Calculated properties

BiAg<sub>2</sub>TlI<sub>6</sub> (space group R3) / r2SCAN+rVV10 / field gradient Vzz (Tl): 3.81 ×10²¹ V/m² / field gradient's asymmetry (Tl): 0.00 / field gradient Vzz (Bi): 2.17 ×10²¹ V/m² / field gradient's asymmetry (Bi): 0.00 / quadrupole coupling size (Bi): 22.1 MHz / highest NQR line (Bi): 3.69 MHz
Cs3La2NpSe6 (space group C2/m) / r2SCAN+rVV10 / field gradient Vzz (La): 4.78 ×10²¹ V/m² / field gradient's asymmetry (La): 0.04 / quadrupole coupling size (La): 23.8 MHz / highest NQR line (La): 5.10 MHz